PBEsol gives Ni2ZnCu (space group Fm-3m) (remark: doubtful) a density of states N(E) averaged over approximately EF ± 0.2 eV of 0.278 states/eV per atom.

PBEsol predicts that Ga2SbBr (space group R-3m) has a density of states N(E) averaged over approximately EF ± 0.2 eV of 0.479 states/eV per atom and a Fermi velocity averaged over the Fermi surface of 6.088 10⁵ m/s.

PBEsol gives NbPtAl2 (space group I-4m2) (on the lattice of NbNiAl2) a density of states N(E) averaged over approximately EF ± 0.2 eV of 0.813 states/eV per atom and a Fermi velocity averaged over the Fermi surface of 3.001 10⁵ m/s.

PBE gives ε-FeSi-type nickel monosilicide (uniaxially strained by -1.5% along [111]) (remark: doubtful: the average over energy may be far from the value at the Fermi level itself, and can even change the other way) a density of states N(E) averaged over approximately EF ± 0.2 eV of 0.339 states/eV per atom.

PBE gives Mn₂YSb₂ (space group P3̄m1) a density of states N(E) averaged over approximately EF ± 0.2 eV of 0.631 states/eV per atom and a maximum local spin moment of 3.350 μ_B.

r2SCAN predicts that ordered Zr₀.₄Ti₀.₆N (space group C2/m) (uniaxially strained by +3% along [001]) has a density of states N(E) averaged over approximately EF ± 0.2 eV of 0.405 states/eV per atom, an E_strain of 10.48 meV per atom and an applied uniaxial stress (σ > 0 for tension) of 10.94 GPa.

LDA+SOC predicts that NiW (space group P4/mmm) ((001) biaxial strain, ε∥ = +1.6%, ε⊥ = 0) has a density of states N(E) averaged over approximately EF ± 0.2 eV of 0.921 states/eV per atom and a Fermi velocity averaged over the Fermi surface of 3.893 10⁵ m/s.

PBE gives a sheet of TiSSe a density of states N(E) averaged over approximately EF ± 0.2 eV of 0.227 states/eV per atom and an average two-dimensional elastic modulus E2D of 62.58 N/m.

PBEsol gives ordered Hf₀.₅Ti₀.₅Se₂ (space group R3̄m) (under 6 GPa pressure) a density of states N(E) averaged over approximately EF ± 0.2 eV of 0.528 states/eV per atom.

RPBE gives TiPdSi2 (space group Pmc21) a density of states N(E) averaged over approximately EF ± 0.2 eV of 0.426 states/eV per atom.

PBEsol gives HfZrSi2 (space group Cmmm) a density of states N(E) averaged over approximately EF ± 0.2 eV of 0.477 states/eV per atom and a Fermi velocity averaged over the Fermi surface of 4.361 10⁵ m/s.

PBE predicts that Ga₃Ag₂ (space group P3̄m1) (in the Ni₂Ga₃ lattice) (remark: doubtful) has a density of states N(E) averaged over approximately EF ± 0.2 eV of 0.324 states/eV per atom.

PBEsol predicts that magnesium tin nitride (space group P6̄m2) (remark: doubtful) has a density of states N(E) averaged over approximately EF ± 0.2 eV of 0.049 states/eV per atom.

r2SCAN gives CuSn4 (space group Ccce) (+1.5% biaxial strain in the (010) plane) (remark: doubtful) a density of states N(E) averaged over approximately EF ± 0.2 eV of 0.422 states/eV per atom and an E_strain of 4.662 meV per atom.

PBE predicts that Fe₂BiTiO₆ (space group R3) has a density of states N(E) averaged over approximately EF ± 0.2 eV of 0.742 states/eV per atom, a spin polarisation of the electronic states near the Fermi level of 23.44 % and a maximum local spin moment of 3.377 μ_B.

PBEsol gives a two-dimensional crystal of nickel monoselenide a density of states N(E) averaged over approximately EF ± 0.2 eV of 1.284 states/eV per atom.